Simulation summary

a-InGaO (In:Ga = 1:5), O atom (neighbours Ga at 1.83 Å (which has 3 O), Ga at 1.89 Å (5 O), Ga at 1.99 Å (5 O); 2.93 Å from the defect) at an O vacancy (charge +1; the missing O was bonded to 3 Ga; nearest metals Ga at 1.8 Å, Ga at 1.8 Å, Ga at 2.1 Å, Ga at 3.6 Å and Ga at 3.7 Å) by HSE06 on r²SCAN geometries (remark: a learned potential made the glass; this form is never the stable one in HSE06) => s-channel spin population in the atom's projector augmented-wave sphere 0.006 electrons, p-electron spin moment of the atom within its PAW sphere 0.055 electrons
non-crystalline In–Ga–Zn oxide with [In]:[Ga]:[Zn] = 10:1:1, Zn atom (neighbours O at 1.95, 1.98, 2.00 and 2.08 Å; H at 1.75 Å; nearest metal In at 3.07 Å; 1.75 Å from the defect) at interstitial H (charge 0; as H on metal; nearest metals Zn at 1.7 Å, In at 2.2 Å, In at 2.8 Å, In at 3.0 Å and Ga at 3.2 Å) by LAK on r²SCAN geometries (remark: a learned potential made the glass; the structure isn't a minimum in HSE06; this form is never the stable one in HSE06) => s-channel spin population in the atom's projector augmented-wave sphere -0.009 electrons, p-electron spin moment of the atom within its PAW sphere -0.002 electrons, d-projected spin population within the atomic PAW sphere 0.082 electrons
low-density non-crystalline InGaZnO4 (mass density 5.53 g/cm³), Zn atom (neighbours O at 1.88, 1.89 and 1.95 Å; H at 1.82 Å; nearest metal Ga at 3.09 Å; 1.82 Å from the defect) at interstitial H (charge 0; as H on metal; nearest metals Zn at 1.7 Å, Zn at 1.8 Å, Ga at 3.1 Å, Zn at 3.4 Å and Ga at 3.6 Å) by HSE06 on r²SCAN geometries (remark: a learned potential made the glass; the structure isn't a minimum in HSE06; this form is never the stable one in HSE06) => s-channel spin population in the atom's projector augmented-wave sphere -0.013 electrons, p-electron spin moment of the atom within its PAW sphere 0.003 electrons, d-projected spin population within the atomic PAW sphere 0.042 electrons
a-InGaO (In:Ga = 1:2), O atom (neighbours Ga at 2.07 Å (which has 5 O), In at 2.19 Å (5 O), In at 2.24 Å (6 O), In at 2.57 Å (6 O); 1.59 Å from the defect) at an O vacancy (charge +1; the missing O was bonded to 1 In and 2 Ga; nearest metals Ga at 1.7 Å, In at 1.9 Å, Ga at 2.3 Å, In at 2.7 Å and Ga at 3.5 Å) by r2SCAN (remark: a learned potential made the glass; this form is never the stable one in HSE06) => s-channel spin population in the atom's projector augmented-wave sphere 0.012 electrons, p-electron spin moment of the atom within its PAW sphere 0.065 electrons
non-crystalline In–Ga–Zn oxide with [In]:[Ga]:[Zn] = 2:3:1, O atom (neighbours Ga at 1.93 Å (which has 3 O), Zn at 1.97 Å (4 O), Ga at 2.05 Å (5 O), In at 2.25 Å (5 O); 2.41 Å from the defect) at an O vacancy holding one H (charge 0; as H on metal; the missing O was bonded to 1 In and 2 Ga; nearest metals Ga at 1.8 Å, Ga at 1.9 Å, In at 2.2 Å, Ga at 3.5 Å and Ga at 3.8 Å) by r2SCAN (remark: a learned potential made the glass; this form is never the stable one in HSE06) => s-channel spin population in the atom's projector augmented-wave sphere 0.005 electrons, p-electron spin moment of the atom within its PAW sphere 0.037 electrons
amorphous Ga-Zn oxide (Ga:Zn = 1:2), Zn atom (neighbours O at 1.92, 1.95, 2.04 and 2.10 Å; nearest metal Zn at 2.86 Å; 4.84 Å from the defect) at an O vacancy (charge +1; the missing O was bonded to 1 Ga and 2 Zn; nearest metals Zn at 1.6 Å, Ga at 1.8 Å, Zn at 2.4 Å, Ga at 3.2 Å and Zn at 3.4 Å) by r2SCAN (remark: a learned potential made the glass; this form is never the stable one in HSE06) => s-channel spin population in the atom's projector augmented-wave sphere 0.001 electrons, p-electron spin moment of the atom within its PAW sphere 0.002 electrons, d-projected spin population within the atomic PAW sphere 0.003 electrons
non-crystalline In–Ga–Zn oxide with [In]:[Ga]:[Zn] = 5:1:6, In atom (neighbours O at 2.07, 2.07, 2.09 and 2.13 Å; H at 2.28 Å; nearest metal Zn at 3.22 Å; 2.28 Å from the defect) at interstitial H (charge 0; as H on metal; nearest metals Zn at 1.7 Å, In at 2.3 Å, In at 2.5 Å, In at 3.1 Å and Zn at 3.2 Å) by r2SCAN (remark: a learned potential made the glass; the structure isn't a minimum in HSE06; this form is never the stable one in HSE06) => s-channel spin population in the atom's projector augmented-wave sphere -0.006 electrons, p-electron spin moment of the atom within its PAW sphere -0.002 electrons, d-projected spin population within the atomic PAW sphere 0.008 electrons
amorphous In-Ga-Zn oxide (In:Ga:Zn = 1:1:4), Zn atom (neighbours O at 1.91, 1.99, 2.19, 2.22 and 2.39 Å; H at 2.02 Å; nearest metal Ga at 2.83 Å; 2.02 Å from the defect) at interstitial H (charge 0; as H on metal; nearest metals Zn at 1.7 Å, Zn at 2.0 Å, Zn at 3.0 Å, Zn at 3.2 Å and In at 3.3 Å) by HSE06 on r²SCAN geometries (remark: a learned potential made the glass; the structure isn't a minimum in HSE06; this form is never the stable one in HSE06) => s-channel spin population in the atom's projector augmented-wave sphere -0.007 electrons, p-electron spin moment of the atom within its PAW sphere 0.001 electrons, d-projected spin population within the atomic PAW sphere 0.027 electrons
a-GaZnO (Ga:Zn = 1:5), O atom (neighbours Ga at 1.85 Å (which has 4 O), Zn at 1.96 Å (3 O), Zn at 2.09 Å (5 O), Zn at 2.13 Å (4 O); 3.35 Å from the defect) at an O vacancy (charge +1; the missing O was bonded to 4 Zn; nearest metals Zn at 1.8 Å, Zn at 1.9 Å, Zn at 2.0 Å, Zn at 2.4 Å and Zn at 3.1 Å) by r2SCAN (remark: a learned potential made the glass; this form is never the stable one in HSE06) => s-channel spin population in the atom's projector augmented-wave sphere 0.005 electrons, p-electron spin moment of the atom within its PAW sphere 0.045 electrons
amorphous Ga-Zn oxide (Ga:Zn = 5:1), Ga atom (neighbours O at 1.82, 1.86, 1.87 and 1.95 Å; nearest metal Ga at 2.98 Å; 4.5 Å from the defect) at an O vacancy holding one H (charge 0; as H on metal; the missing O was bonded to 3 Ga; nearest metals Ga at 1.5 Å, Ga at 1.8 Å, Ga at 2.1 Å, Ga at 3.2 Å and Ga at 3.7 Å) by HSE06 on r²SCAN geometries (remark: a learned potential made the glass; this form is never the stable one in HSE06) => s-channel spin population in the atom's projector augmented-wave sphere 0.003 electrons, p-electron spin moment of the atom within its PAW sphere 0.003 electrons, d-projected spin population within the atomic PAW sphere 0.001 electrons
non-crystalline In–Ga–Zn oxide with [In]:[Ga]:[Zn] = 3:2:1, In atom (neighbours O at 2.15, 2.18, 2.24, 2.24, 2.24 and 2.27 Å; nearest metal Ga at 3.16 Å; 5.03 Å from the defect) at an O vacancy holding one H (charge 0; as H on metal; the missing O was bonded to 1 In, 2 Ga and 1 Zn; nearest metals In at 1.8 Å, Ga at 2.0 Å, Zn at 2.2 Å, Ga at 2.5 Å and Ga at 3.5 Å) by LAK on r²SCAN geometries (remark: a learned potential made the glass; it may ionize in a larger cell; this form is never the stable one in HSE06) => s-channel spin population in the atom's projector augmented-wave sphere 0.002 electrons, p-electron spin moment of the atom within its PAW sphere 0.002 electrons, d-projected spin population within the atomic PAW sphere 0.001 electrons
non-crystalline In–Ga–Zn oxide with [In]:[Ga]:[Zn] = 1:3:2, O atom (neighbours Ga at 1.87 Å (which has 4 O), Ga at 1.95 Å (5 O), In at 2.25 Å (5 O); H at 2.21 Å; 2.21 Å from the defect) at interstitial H (charge 0; as H on metal; nearest metals Zn at 1.9 Å, In at 2.2 Å, Ga at 2.2 Å, Ga at 3.1 Å and Ga at 3.3 Å) by LAK on r²SCAN geometries (remark: a learned potential made the glass; the structure isn't a minimum in HSE06; this form is never the stable one in HSE06) => s-channel spin population in the atom's projector augmented-wave sphere 0.006 electrons, p-electron spin moment of the atom within its PAW sphere 0.126 electrons
a-InZnO (In:Zn = 1:1), In atom (neighbours O at 2.15, 2.19, 2.21, 2.22, 2.36 and 2.40 Å; nearest metal In at 3.22 Å; 3.24 Å from the defect) at interstitial H (charge 0; as H on metal; nearest metals Zn at 1.7 Å, Zn at 1.9 Å, Zn at 2.5 Å, Zn at 3.1 Å and Zn at 3.1 Å) by LAK on r²SCAN geometries (remark: a learned potential made the glass; the structure isn't a minimum in HSE06; this form is never the stable one in HSE06) => s-channel spin population in the atom's projector augmented-wave sphere -0.001 electrons, p-electron spin moment of the atom within its PAW sphere -0.002 electrons, d-projected spin population within the atomic PAW sphere 0.000 electrons
non-crystalline In–Ga–Zn oxide with [In]:[Ga]:[Zn] = 1:3:6, Ga atom (neighbours O at 1.86, 1.88, 1.92, 1.95 and 2.07 Å; nearest metal Zn at 2.79 Å; 4.07 Å from the defect) at an O vacancy (charge +1; the missing O was bonded to 2 Ga and 1 Zn; nearest metals Ga at 1.6 Å, Ga at 1.8 Å, Zn at 2.5 Å, Ga at 3.4 Å and Zn at 3.5 Å) by r2SCAN (remark: a learned potential made the glass; this form is never the stable one in HSE06) => s-channel spin population in the atom's projector augmented-wave sphere -0.001 electrons, p-electron spin moment of the atom within its PAW sphere -0.002 electrons, d-projected spin population within the atomic PAW sphere 0.000 electrons
non-crystalline In–Ga–Zn oxide with [In]:[Ga]:[Zn] = 1:1:2, O atom (neighbours Zn at 1.94 Å (which has 3 O), Ga at 1.97 Å (4 O), Zn at 2.00 Å (4 O), Zn at 2.06 Å (4 O); 2.47 Å from the defect) at an O vacancy (charge +1; the missing O was bonded to 2 In and 2 Zn; nearest metals Zn at 1.8 Å, In at 2.2 Å, In at 2.5 Å, Zn at 2.6 Å and Ga at 3.3 Å) by r2SCAN (remark: a learned potential made the glass; this form is never the stable one in HSE06) => s-channel spin population in the atom's projector augmented-wave sphere 0.006 electrons, p-electron spin moment of the atom within its PAW sphere 0.032 electrons
non-crystalline In–Ga–Zn oxide with [In]:[Ga]:[Zn] = 2:2:1, Zn atom (neighbours O at 1.98, 2.00, 2.01 and 2.19 Å; H at 1.66 Å; nearest metal Ga at 3.02 Å; 1.66 Å from the defect) at interstitial H (charge 0; as H on metal; nearest metals Zn at 1.7 Å, Ga at 1.9 Å, In at 2.9 Å, Ga at 3.1 Å and In at 3.1 Å) by LAK on r²SCAN geometries (remark: a learned potential made the glass; the structure isn't a minimum in HSE06; this form is never the stable one in HSE06) => s-channel spin population in the atom's projector augmented-wave sphere -0.005 electrons, p-electron spin moment of the atom within its PAW sphere 0.006 electrons, d-projected spin population within the atomic PAW sphere 0.092 electrons
non-crystalline In–Ga–Zn oxide with [In]:[Ga]:[Zn] = 5:1:3, Zn atom (neighbours O at 1.91, 1.96 and 1.97 Å; nearest metal Zn at 2.66 Å; 1.71 Å from the defect) at an O vacancy (charge +1; the missing O was bonded to 2 In and 2 Zn; nearest metals Zn at 1.7 Å, In at 2.1 Å, In at 2.2 Å, Zn at 2.9 Å and Zn at 3.4 Å) by HSE06 on r²SCAN geometries (remark: a learned potential made the glass; the structure isn't a minimum in HSE06; it may ionize in a larger cell; this form is never the stable one in HSE06) => s-channel spin population in the atom's projector augmented-wave sphere 0.040 electrons, p-electron spin moment of the atom within its PAW sphere 0.040 electrons, d-projected spin population within the atomic PAW sphere 0.003 electrons
a-GaZnO (Ga:Zn = 1:1), H atom (neighbours Zn at 1.66 Å (which has 3 O), Zn at 1.68 Å (3 O); nearest O at 2.45 and 2.49 Å) at an O vacancy holding one H (charge 0; as H on metal; the missing O was bonded to 1 Ga and 3 Zn; nearest metals Zn at 2.0 Å, Zn at 2.0 Å, Ga at 2.0 Å, Zn at 2.1 Å and Zn at 3.6 Å) by r2SCAN (remark: a learned potential made the glass; this form is never the stable one in HSE06) => s-channel spin population in the atom's projector augmented-wave sphere 0.001 electrons
a-InGaO (In:Ga = 1:1), O atom (neighbours Ga at 1.91 Å (which has 4 O), In at 2.05 Å (4 O), In at 2.19 Å (5 O); 3.4 Å from the defect) at an O vacancy holding one H (charge 0; as H on metal; the missing O was bonded to 3 In and 1 Ga; nearest metals In at 1.6 Å, Ga at 2.2 Å, In at 2.3 Å, In at 3.3 Å and Ga at 3.6 Å) by HSE06 on r²SCAN geometries (remark: a learned potential made the glass; this form is never the stable one in HSE06) => s-channel spin population in the atom's projector augmented-wave sphere 0.005 electrons, p-electron spin moment of the atom within its PAW sphere 0.056 electrons
non-crystalline In–Ga–Zn oxide with [In]:[Ga]:[Zn] = 2:1:3, O atom (neighbours Ga at 1.86 Å (which has 4 O), Ga at 1.86 Å (4 O), In at 2.11 Å (4 O); 3.76 Å from the defect) at an O vacancy holding one H (charge 0; as H on metal; the missing O was bonded to 3 In and 1 Zn; nearest metals In at 2.0 Å, In at 2.1 Å, Zn at 2.4 Å, Zn at 3.2 Å and Zn at 3.2 Å) by LAK on r²SCAN geometries (remark: a learned potential made the glass; it may ionize in a larger cell; this form is never the stable one in HSE06) => s-channel spin population in the atom's projector augmented-wave sphere 0.008 electrons, p-electron spin moment of the atom within its PAW sphere 0.052 electrons
a-GaZnO (Ga:Zn = 2:1), H atom (neighbours Ga at 1.71 Å (which has 3 O), Ga at 1.72 Å (4 O); nearest O at 2.50 and 2.54 Å) at an O vacancy holding one H (charge 0; as H on metal; the missing O was bonded to 3 Ga; nearest metals Ga at 1.7 Å, Ga at 1.9 Å, Ga at 2.2 Å, Zn at 3.1 Å and Ga at 3.1 Å) by LAK on r²SCAN geometries (remark: a learned potential made the glass; this form is never the stable one in HSE06) => s-channel spin population in the atom's projector augmented-wave sphere 0.034 electrons
non-crystalline In–Ga–Zn oxide with [In]:[Ga]:[Zn] = 1:2:1, O atom (neighbours Ga at 1.86 Å (which has 4 O), Ga at 1.92 Å (4 O), Zn at 2.15 Å (4 O), In at 2.39 Å (5 O); 3.26 Å from the defect) at an O vacancy (charge +1; the missing O was bonded to 1 In, 1 Ga and 1 Zn; nearest metals Ga at 1.9 Å, Zn at 2.0 Å, In at 2.6 Å, In at 3.1 Å and Ga at 3.4 Å) by r2SCAN (remark: a learned potential made the glass; this form is never the stable one in HSE06) => s-channel spin population in the atom's projector augmented-wave sphere 0.007 electrons, p-electron spin moment of the atom within its PAW sphere 0.043 electrons
non-crystalline In–Ga–Zn oxide with [In]:[Ga]:[Zn] = 4:2:3, In atom (neighbours O at 2.15, 2.15, 2.19, 2.23, 2.25 and 2.27 Å; nearest metal Zn at 3.03 Å; 4.32 Å from the defect) at an O vacancy (charge +1; the missing O was bonded to 1 In, 1 Ga and 1 Zn; nearest metals In at 1.5 Å, Zn at 2.1 Å, Zn at 2.8 Å, Ga at 3.2 Å and Ga at 3.4 Å) by HSE06 on r²SCAN geometries (remark: a learned potential made the glass; this form is never the stable one in HSE06) => s-channel spin population in the atom's projector augmented-wave sphere 0.002 electrons, p-electron spin moment of the atom within its PAW sphere 0.000 electrons, d-projected spin population within the atomic PAW sphere 0.001 electrons
a-InZnO (In:Zn = 1:3), O atom (neighbours Zn at 1.93 Å (which has 4 O), Zn at 1.95 Å (3 O), Zn at 1.95 Å (3 O), In at 2.22 Å (5 O); 2.48 Å from the defect) at an O vacancy (charge +1; the missing O was bonded to 1 In and 3 Zn; nearest metals Zn at 2.0 Å, Zn at 2.2 Å, In at 2.4 Å, Zn at 2.8 Å and Zn at 3.4 Å) by LAK on r²SCAN geometries (remark: a learned potential made the glass; it may ionize in a larger cell; this form is never the stable one in HSE06) => s-channel spin population in the atom's projector augmented-wave sphere 0.009 electrons, p-electron spin moment of the atom within its PAW sphere 0.060 electrons